{"compound": "pristine am-Al2O3 surface", "system": "surface O atom (bonded to 2 Al, and to Ti of the adsorbate; 0.1 Å above the adsorbate-free surface's top heavy atom; one of 2 alike) beside reacted TiCl4 (split into Cl3Ti (on Al and O) and Cl (on Al)), coverage 0.90 per nm²", "method": "r²SCAN+rVV10", "remark": "one small patch, and a learned potential made the glass; other products may be lower", "shortest O–Al bond length [Å]": 1.77, "largest bonded O–Al distance [Å]": 1.88, "O–Ti(ads) bond length [Å]": 1.99}